First-principles data

According to r2SCAN meta-GGA, an O atom (neighbours Ga at 1.82 Å (which has 4 O), Zn at 2.01 Å (3 O), Zn at 2.07 Å (4 O), Ga at 2.10 Å (5 O); 2.61 Å from the defect) at an O vacancy with one H 2.2 Å away (charge -1; as H on metal; the missing O was bonded to 1 Ga and 3 Zn; the metals nearest to the vacant site are Zn at 1.5 Å, Zn at 1.9 Å, Zn at 2.1 Å, Ga at 2.3 Å and Ga at 3.4 Å) in amorphous Ga-Zn oxide (Ga:Zn = 1:1) (remark: such values missed their lab check; a learned potential made the glass; the structure isn't a minimum in HSE06; metals trap two of the electrons) has a ¹⁷O C_Q of -3.83 MHz and an EFG asymmetry parameter η of 0.04. According to r2SCAN with HSE06 band edges, a Si-on-O substitution (SiO) in α-aluminum(III) oxide (remark: an unsure finite-size correction) has a structural relaxation energy after a defect of charge +3 captures a hole of 1.75 eV, an average vibrational quantum for hole capture by a center of charge +3 of 70 meV, a lower bound to the Huang-Rhys S factor for hole capture at a centre in charge state +3 of 24.8 and a ΔEb (classical, nonradiative hole capture, q = +3) of 0.91 eV. At the optB88-vdW on rev-vdW-DF2 geometries level, an ordered monolayer of the aminosilane C8H21NSi (O-H* + R-SiMe2(NMe2) → O-SiMe2R* + HNMe2, R = butyl) on 4H-SiC(0001):OH, with a 1:1 ratio of OH to top-layer Si atoms (remark: not checked against measurements; on the hexagonally stacked one of this polytype's two terraces; a small difference, which magnifies errors) shows a differential reaction energy per molecule from 2.04 to 2.44 molecules/nm² (negative = favorable) of 0.2 eV. According to HISS, O_N at an interfacial N dangling bond with Ga2Al back-bonds in Si3N4 on the polar faces of Al0.25Ga0.75N (1.1 Å into the Al0.25Ga0.75N from interface 2, the N face, (000-1), of Al0.25Ga0.75N against Si3N4) (remark: one site in one model; not checked against measurements) has a passivation reaction energy (negative if exothermic) exchanging atoms with O2 molecules and N2 molecules at a Fermi level at mid-gap of Al0.25Ga0.75N of -4.46 eV. At the r2SCAN meta-GGA level, an interstitial C atom (C(i)) in ordered Mg0.125Zn0.875Se in F-43m (an ordered alloy) shows a Bader charge of the C atom in charge state +2 of -0.62 e, a Bader charge of the C atom in charge state +1 of -0.74 e, a Bader charge of the C atom in charge state 0 of -0.84 e and a Bader charge of the C atom in charge state -1 of -0.92 e. At the HSE06-D3(BJ)//r2SCAN+rVV10 level, the reaction OH* + aniline → NHPh* + H2O (surface group's replacement) on hydroxylated bixbyite In2O3(111) with 3.4 bridging OH/nm² (1.78 nm² cell) (remark: not checked against measurements; a higher saddle may lie on the way; the path ends above the lowest product, and the step's own rise may be far lower; the product isn't quite the equation's) shows an overall kinetic barrier for reaction and desorption (largest cumulative climb between any state and a later one) of 1.93 eV. According to HSE06 hybrid DFT, the Ti–C complex (TiHf–CO) in monoclinic hafnium(IV) oxide (charge -1, spin 1/2, on the O site with 4 Hf at a mean 2.20 Å, about C1 symmetry, nucleus: O with 3 Hf at 2.09 to 2.22 Å and 1 Ti at 2.36 Å, 2.64 Å from the atom with the most spin) (remark: this charge is never the stable one) has a principal component of A(¹⁷O) with the smallest absolute value of -11.0 MHz, a ¹⁷O principal hyperfine coupling constant (middle by magnitude) of -11.1 MHz, a principal component of A(¹⁷O) with the largest absolute value of -22.8 MHz and a core-polarization contribution to the ¹⁷O isotropic hyperfine coupling constant of 2.89 MHz. At the ωB97X-D3(BJ) level, the transition state of the gas-phase silylation Ir(hfac)(CO)2 + Si2H6 → Ir(SiH3)(CO)2 + SiH3OC(CF3)(CHC(CF3)(O)) (singlet path, step 1 of 2; hfac: hexafluoroacetylacetonate) shows an Ir-O internuclear distance for the bond broken in going from reactants to products of 2.08 angstrom, a MBO of the Ir–O bond that breaks in the reaction of 0.74, a length of the silicon–silicon bond that breaks during the reaction of 2.45 angstrom, a MBO(Si–Si), bond broken by the reaction of 0.85, a distance between the Ir and Si atoms that become bonded in the reaction of 2.63 angstrom and a Mayer bond order for the iridium–silicon bond established in the course of the reaction of 0.33. At the ωB97M-V/SMD//B3LYP-D4 level, the second transition state in the aqueous cleavage of the Hf-O bond of Hf(OH)3-OY(OH)2(H2O) (a cluster model of doped or mixed HfO2) by HF2⁻ (3 further explicit waters, etchant at 1 mol/L, a path on which the metal first binds the new group; at this point: Hf-F forms) shows a Wiberg bond order between the central Hf and the leaving O of 0.50, an IAO-derived charge of the hafnium center of 1.73 e, an IAO charge on the leaving O of -0.82 e and a Wiberg bond order of the Hf–F bond being formed of 0.14. At the one-shot HSE06 on r2SCAN+rVV10 orbitals and geometries level, an unsupported (010) nanosheet comprising 6 cationic layers of orthorhombic Pca21-Hf0.5Zr0.5O2 (polar axis c, Hf and Zr in alternate planes, with 1 H2O taken up on each face per 27 Å² cell) (remark: the same calculation in r2SCAN+rVV10 missed its lab check; the bare film is only metastable) shows an energy of adsorption on the initially bare film, per H2O (negative when energetically favoured) of -1.740 eV. According to HSE06 on r2SCAN geometries, an O atom (bonded to 2 In and 2 Zn; 3.18 Å from the defect) at an O vacancy (charge 0; the missing O was bonded to 1 In, 1 Ga and 1 Zn; nearest metals Ga at 1.4 Å, Zn at 1.6 Å, In at 2.1 Å, Zn at 3.3 Å and Zn at 3.4 Å) in amorphous InGaZnO_x (In/Ga/Zn molar ratio 5/1/3) (remark: such values missed their lab check; a learned potential made the glass) has a ¹⁷O C_Q of 3.27 MHz. According to HSE06 ΔSCF, an O atom (bonded to 1 H at 0.97 Å, 1 Ga at 1.95 Å, 1 Hf at 2.25 Å and 1 In at 2.29 Å; bonded to the added H; 2.0 Å into the amorphous InGa3Zn2O8 from the interface) at a Ga vacancy with added 3 H (charge 0; 2.5 Å into the amorphous InGa3Zn2O8 from the interface) in a stack of HfO2 on InGa3Zn2O8 (both amorphous) (remark: atoms' shifts narrowly missed their lab check; one small model of the interface) has an EB − ⟨EB⟩ for O 1s (average taken inside the amorphous InGa3Zn2O8 without the defect) of 1.13 eV. According to transition-state theory with Eckart tunneling on ωB97M-V//ωB97X-D3(BJ), the gas-phase conversion of Al(CH3)2(NH2) to Al(CH3)(NH2)2 via protonolysis by NH3 with release of CH4 (remark: this method missed its lab check on rates) has a log10(k∞/cm³ molecule⁻¹ s⁻¹) at 100 °C of -18.2, a log10(k∞/cm³ molecule⁻¹ s⁻¹) at 200 °C of -17.2, a log10(k∞/cm³ molecule⁻¹ s⁻¹) at 300 °C of -16.4 and a log10(k∞/cm³ molecule⁻¹ s⁻¹) at 400 °C of -15.8. According to rev-vdW-DF2, a SnSSe/ZrSe2 van der Waals bilayer in AbC AbC stacking, upper SnSSe layer with S facing ZrSe2, Se facing vacuum and Sn in between (sites lettered from the bottom, anions in capitals, strained to a common lattice) (remark: not checked against measurements) has a theoretical bandgap energy of 0.19 eV. At the r2SCAN meta-GGA level, a Zn atom (bonded to 5 O; to 4 O without the defect; 2.56 Å from the defect) at interstitial H (charge -1; as a hydroxyl; nearest metals Zn at 2.3 Å, Zn at 2.4 Å, Zn at 2.5 Å, Zn at 2.6 Å and In at 2.8 Å) in amorphous InGaZnO_x (In/Ga/Zn molar ratio 2/1/3) (remark: such values missed their lab check; a learned potential made the glass; metals trap two of the electrons, and in HSE06 such forms are almost never as stable as charge +1; includes a lasting rearrangement of the glass) shows a C_Q(⁶⁷Zn) of -25.3 MHz and an EFG asymmetry parameter η of 0.67. At the optB88-vdW//rev-vdW-DF2 level, CH2OH* on hfac-precovered Rh(211) (1.7 hfac/nm²) (1.78 nm² cell, hfac: hexafluoroacetylacetonate) (remark: the same calculation in rev-vdW-DF2 missed its lab check on clean surfaces; the layer has a lower arrangement that the search missed; the search may have missed a lower arrangement of the layer; the clean surface's cell may differ in width) shows a change in E_ads with respect to the pristine surface (positive = less strongly bound) of -0.19 eV. At the HSE06 hybrid DFT level, nitrogen vacancy near the Al2SiO5/GaN(0001) interface (6.1 Å into the GaN from interface 2, the N face, (000-1), of GaN against Al2SiO5, at a site bonded to 4 Ga) (remark: one site in one model; one charge is only metastable; this method missed its lab check; includes rebonding) shows a vertical transition level relative to the valence band maximum of GaN, q = +1 → 0 of 3.98 eV, an energy gained by relaxing the defect in charge state 0 from the geometry of charge state +1 of 0.60 eV, a vertical transition level relative to the valence band maximum of GaN, q = 0 → +1 of 2.30 eV, an energy gained by relaxing the defect in charge state +1 from the geometry of charge state 0 of 1.09 eV and a configuration-coordinate difference ΔQ between the +1 and 0 charge states of 9.0 amu^½ Å. At the RPBE level, a lone Pt atom adsorbed on Au(111) with both in-plane lattice constants expanded by 1.5% (remark: the same calculation in r2SCAN+rVV10 missed its lab check on metal adatoms) shows an energy change on adsorbing an isolated atom on the surface (negative if bound) of -3.439 eV. According to rev-vdW-DF2 on r2SCAN+rVV10 geometries, one scandium atom on an unsupported 1T-PtSe2 monolayer with two selenium vacancies, one on each side, at the closest possible distance (remark: not checked against measurements; may not be converged; a trap on the path costs more to leave; leaving the opening costs more) has an Eb for penetration through the sheet, from the landing site of 0.26 eV. According to r2SCAN ΔSCF on r2SCAN+rVV10 geometries, an N atom (in C6H18HfN3; bonded to 2 C and Hf; one of 3 alike) of the adsorbed product of the step Hf(NMe2)4 → Hf(NMe2)3* + NMe2* on bare InAs(110) (coverage 0.64 per nm²) (remark: its lab check passed, but had no case like this; the product may have lower forms) has a N 1s core ionization energy (relative to the vacuum level of the surface with no adsorbate, calibrated using one experimental peak) of 402.84 eV. According to r2SCAN meta-GGA, an In atom (with a share of the trapped electrons; neighbours O at 2.08, 2.15 and 2.16 Å; nearest metal In at 2.83 Å; 4.87 Å from the defect) at interstitial H (charge -1; as a hydroxyl; nearest metals Zn at 2.4 Å, In at 2.7 Å, In at 2.8 Å, In at 2.8 Å and Ga at 3.4 Å) in amorphous InGaZnO_x (In/Ga/Zn molar ratio 4/2/3) (remark: a learned potential made the glass; it may ionize in a larger cell; metals trap two of the electrons, and in HSE06 such forms are almost never as stable as charge +1; includes a lasting rearrangement of the glass) has an increase in s-electron count within the atomic sphere relative to the same atom without the defect of 0.18. According to PBEsol ΔSCF on r2SCAN+rVV10 geometries, a Si atom (bonded to 4 Cl, and to O of the surface) of intact adsorbed SiCl4 on OH-terminated AlN(0001) with H2O replacing OH on one in four of the top Al atoms (coverage 1.00 per nm²) (remark: not checked against measurements; the slab has an unscreened polarization field; the surface is metastable, as it has a lower form; partly dissociated, with a bond stretched by over 18%; a bond of the surface opens) has a Si 2p3/2 binding energy shift relative to Si bonded to 4 Cl in gas-phase SiCl4 of -2.23 eV. According to HSE06 hybrid DFT, the S–S complex (SO–SO) in ZnO (zinc monoxide) (charge +1, spin 1/2, about Cs symmetry, nucleus: O with 4 Zn at 1.93 to 1.99 Å, 3.36 Å from the atom with the most spin, mean of 2 alike) (remark: this charge is never the stable one) has a principal component of A(¹⁷O) with the smallest absolute value of -2.03 MHz, a ¹⁷O principal hyperfine coupling constant (middle by magnitude) of -2.12 MHz, a principal component of A(¹⁷O) with the largest absolute value of -22.0 MHz and a core-polarization contribution to the ¹⁷O isotropic hyperfine coupling constant of 5.75 MHz. According to r2SCAN+rVV10, the band of the scissor of CH2 bonded to C and Zn (one mode per cell) at the reacting site before the step O-H* + O-ZnEt* → (O)2Zn* + C2H6 (earlier: ZnEt2 binds at O-H and loses Et as C2H6) on amorphous InGaZnO4 with 6.9 OH/nm² (1.2 nm² cell) (remark: such values missed their lab check in r2SCAN+rVV10; one small patch, and a learned potential made the glass) has a harmonic vibrational frequency of 1445 cm^-1. According to LAK on r2SCAN geometries, an O atom (bonded to 4 In; 3.76 Å from the defect) at an O vacancy (charge +2; the missing O was bonded to 3 In and 1 Zn; nearest metals In at 2.0 Å, Zn at 2.4 Å, In at 2.5 Å, In at 2.6 Å and Zn at 3.2 Å) in In-Zn-O in the amorphous phase (In:Zn at. ratio 2:1) (remark: such values missed their lab check; a learned potential made the glass) has a ¹⁷O C_Q of 2.20 MHz. At the r2SCAN meta-GGA level, Si at the Rh(111)/α-quartz SiO2(0001) coincidence interface with O-terminated SiO2 (substituting for Rh 1.4 Å from the interface plane, towards the SiO2, one solute atom per 0.81 nm², matched at 13:4 surface cells, rotated by 13.9°, SiO2 strained by -1.5% and -1.5%) (remark: not checked against measurements; an idealized interface, with no sites tried inside the SiO2; may depend strongly on the coverage) shows an energy of the segregated solute minus that of the solute on a substitutional site in bulk Rh of -2.99 eV. According to LAK on r2SCAN geometries, an O atom (bonded to 3 Ga; 2.82 Å from the defect) at an O vacancy with one H 4.3 Å away (charge +1; as H on metal; the missing O was bonded to 1 In and 2 Ga; the metals nearest to the vacant site are Ga at 1.9 Å, In at 2.0 Å, Ga at 2.3 Å, In at 2.9 Å and Ga at 3.5 Å) in In-Ga-O in the amorphous phase (In:Ga at. ratio 1:2) (remark: such values missed their lab check; a learned potential made the glass) has a ¹⁷O C_Q of 6.17 MHz. According to HSE06 on r2SCAN geometries, an H atom (neighbours Ga at 1.59 Å (which has 4 O), Zn at 2.00 Å (2 O); nearest O at 2.38 and 2.50 Å) at an O vacancy holding one H (charge -1; as H on metal; the missing O was bonded to 1 In, 1 Ga and 1 Zn; nearest metals Zn at 1.5 Å, Ga at 1.8 Å, In at 2.0 Å, Ga at 2.7 Å and Zn at 3.5 Å) in amorphous InGaZnO_x (In/Ga/Zn molar ratio 2/1/1) (remark: such values missed their lab check, which had only other elements; a learned potential made the glass; the structure isn't a minimum in HSE06; it may ionize in a larger cell; metals trap two of the electrons, and in HSE06 such forms are almost never as stable as charge +1) has a quadrupolar coupling C_Q(²H) of 0.080 MHz and an EFG asymmetry parameter η of 0.01. According to r2SCAN meta-GGA, the C–Al complex (CSi–AlSi) in alpha-quartz silicon(IV) oxide in P3221 (net spin 2 μB at charge +1 and 1 μB at charge 0) (remark: from an extrapolated curve; such barriers missed their lab check, and real ones can be far lower) has a height of the crossing point above the initial-state minimum in the configuration coordinate diagram, hole capture at q = 0 of 0.12 eV and a hole capture barrier from Marcus theory (initial charge state 0) of 0.13 eV. At the DD-r2SCAN + one-dimensional multiphonon theory with HSE06 coupling level, the vacancy–Ca complex (VO–CaGa) in monoclinic gallium sesquioxide (on the Ga site with 4 O neighbours at a mean 1.84 Å and the O site with 3 Ga neighbours at a mean 1.91 Å, net spin 1 μB at charge +2 and 0 μB at charge +1, in a metastable form at charge +1) (remark: the host also self-traps holes; the repulsion is overstated; such values missed their lab check badly, and real capture can be far faster) shows a σp (direct multiphonon, 300 K, q = +1) of 1.9e-19 cm². At the DD-r2SCAN level, the vacancy–Ga complex (VO–GaMg) in MgO (magnesium monoxide) (in its lowest form at each charge) (remark: not checked against measurements) shows a charge-state -1 relaxation volume, Fermi level pinned to the valence band edge of 14.4 Å³, a relaxation volume of the defect with charge -1, electron chemical potential at the CBM of 4.1 Å³, a minimum dE_f/dε over defect orientations for biaxial tensile strain in the (001) plane, q = -1, EF at the VBM of -261 meV/%, a biaxial strain coefficient of the defect formation energy ((001) plane, tensile positive), highest value over all orientations, charge state -1, Fermi energy at the valence-band edge of -211 meV/%, a minimum ∂E_form/∂ε over orientations, uniaxial tension along [110] with lateral relaxation, charge state -1, Fermi level at Ev of -122 meV/% and an upper limit over orientations of the formation energy vs. tensile strain slope, uniaxial stress along [110], charge -1, Fermi energy at the valence band edge of -99 meV/%. According to B2GP-PLYP-D3(BJ)//ωB97X-D3(BJ), the gas-phase dissociation YH(NMe2)2 → YH(NMe2) + NMe2 (remark: not checked against measurements) has a dissociation energy at 0 K of 3.73 eV.